First-principles data

Experimentally, MgSiO3 (enstatite, Pbca) has a band gap of 8.8 eV (300 K, normal-incidence specular reflectance). When high-temperature clinoenstatite (magnesium metasilicate) in No. 15 is calculated with PBE, the calculated smallest direct gap is 4.646 eV.

We ran rev-vdW-DF2 on GeY2Sb2Te7 in No. 156 (lattice parameters set to GeBi2Sb2Te7 values) and found that its calculated smallest direct gap is 0.553 eV.